DFT results

Formula; Space group; lab value; Functional; Result
KMgCuC4; P4222; -; DFT-r2SCAN; "mass density 2.19 g/cm3; energy above the convex hull of competing phases 404 meV/atom; cohesion energy 4.93 eV/atom"
NiAs-type MnSe; P63/mmc; -; r2SCAN linear response, mean field; Néel temperature in the mean-field approximation (linear response) 631 K
CdNi₃O₄; Pm3̄n, cubic; -; DFT-r2SCAN; magnetization M 0.20 μ_B/atom
CsBi₂F₇; C2/c, monoclinic; -; DFT-HSE06; computed smallest valence-to-conduction band separation at the same k-point 6.50 eV
TlAl₃Te₅; P2₁, monoclinic; -; DFT-HSE06; computed smallest valence-to-conduction band separation at the same k-point 1.71 eV
TlCu2S2; I4/mmm; -; HSEsol; "mass density 7.17 g/cm3; energy above the convex hull of competing phases 34 meV/atom"
K₃CoO₃Br; P6₃/m, hexagonal; -; r2SCAN+U; "mass density 2.96 g/cm3; energy above the convex hull of competing phases 44 meV/atom"
WIr; Pnma, orthorhombic; -; DFT-PBE; magnetization M 0.00 μ_B/atom
CsPdF₃; Pm3̄m, cubic; -; DFT-PBE; computed band gap Eg 0.75 eV
LaOs₂Al₂C; P4/mmm, tetragonal; -; DFT-r2SCAN; heat of formation -0.34 eV/atom
ZnCoMoCl₇; Cmc2₁, orthorhombic; -; DFT-PBE; magnetization M 0.00 μ_B/atom
TlNi₂Se₂; I4/mmm, tetragonal; -; r2SCAN+rVV10; "mass density 8.09 g/cm3; energy above the convex hull of competing phases 40 meV/atom; cohesion energy 3.82 eV/atom; total DOS at the Fermi energy 0.50 per eV per atom"
SrPdF₆; R3̄m, rhombohedral; -; DFT-HSE06; computed smallest valence-to-conduction band separation at the same k-point 4.34 eV
LuYCl6; Fm-3m; -; r2SCAN0; mean atomic volume 35.3 Å³/atom
CdNiTeO₆; P3̄1c, trigonal; -; r2SCAN+U; computed smallest valence-to-conduction band separation at the same k-point 1.90 eV
Na2Te; Fm-3m; formation enthalpy -343.2 kJ/mol; r2SCAN+rVV10; heat of formation -1.10 eV/atom
MgCuZn; P6₃/mmc, hexagonal; -; DFT-r2SCAN; heat of formation -0.10 eV/atom
V₂F₅; C2/c, monoclinic; -; DFT-r2SCAN; heat of formation -3.14 eV/atom
CsBaLa3Sb2Se3; R3m; -; DFT-HSE06; magnetization M 0.00 μ_B/atom
BaLuF₅; P4/mmm, tetragonal; -; DFT-r2SCAN; "mass density 7.03 g/cm3; energy above the convex hull of competing phases 35 meV/atom; cohesion energy 5.84 eV/atom"
CsFeOSe; Ima2, orthorhombic; -; a study of an altermagnet's splitting in HSE06 (with r2SCAN's k-mesh correction); HSE06-calculated average altermagnetic (AM) splitting of opposite-spin bands 0.054 eV
Te2S7; C2; -; DD-r2SCANH with spin-orbit coupling; computed band gap Eg 2.50 eV
Gd₃Mn₇Bi₁₀; R3̄m, rhombohedral; -; r2SCAN+rVV10; "mass density 9.31 g/cm3; energy above the convex hull of competing phases 27 meV/atom; cohesion energy 3.47 eV/atom; total DOS at the Fermi energy 0.33 per eV per atom"
europium oxychloride; P4/nmm, tetragonal; -; r2SCAN+rVV10; mean atomic volume 26.2 Å³/atom